r2SCAN predicts that the (102) surface of Ti4Re3Pd (P4/mmm) has a surface energy of 2.99 J/m².
r2SCAN gives SrRhGe$_3$(001) surface (P4/nmm, No. 129) a surface energy of 0.59 J/m².
r²SCAN+rVV10 predicts that the (130) surface of CdThSe3 (Cmcm) has a surface energy of 0.67 J/m².
r2SCAN predicts that the (10-10) face of rhodium monotelluride (RhTe) (P6$_3$/mmc, No. 194) has a surface energy of 0.52 J/m².
r2SCAN predicts that PtCuBe$_2$(010) surface (P2$_1$, No. 4) has a surface energy of 1.72 J/m².
r2SCAN predicts that the (110) surface of Ba12V4O19 (C2/m) has a surface energy of 0.61 J/m².
r²SCAN+rVV10 predicts that ordered PdTe$_{1.5}$S$_{0.5}$(001) surface (P2$_1$, No. 4) has a surface energy of 0.22 J/m².
r2SCAN gives TiTa$_3$O$_6$(3-1-21) surface (R-3, No. 148) a surface energy of 1.23 J/m².